formula & symmetry & theory & mean free path of electrons at 300 K in r2SCAN [nm] \\
\hline
monoclinic Hg$_{2}$La$_{5}$ & C2/c & phonons alone in r2SCAN, at 300 K & 1.1 \\
monoclinic Hf$_{3}$N$_{2}$Zr & C2/m & phonons alone in r2SCAN, at 300 K & 2.8 \\
YAg4Al2 & I4/mmm & phonons alone in r2SCAN, at 300 K & 8.7 \\
monoclinic SSc$_{6}$Se$_{2}$ & P2$_{1}$/c & phonons alone in r2SCAN, at 300 K & 2.5 \\
SrMg5Sn2 & Immm & phonons alone in r2SCAN, at 300 K & 7.7 \\
ZnTi4N3 & P63/mmc & phonons alone in r2SCAN, at 300 K & 2.7 \\
rhombohedral LaN$_{2}$Th & R-3m & phonons alone in r2SCAN, at 300 K & 6.6 \\
orthorhombic B$_{6}$Hf$_{5}$ & Cmmm & phonons alone in r2SCAN, at 300 K & 8.2 \\
tetragonal IrMgNi & P4$_{3}$22 & phonons alone in r2SCAN, at 300 K & 6.6 \\
Er3CSe2 & Immm & phonons alone in r2SCAN, at 300 K & 3.6 \\
Y2Co2NiB6 & Cmmm & phonons alone in r2SCAN, at 300 K & 7.5 \\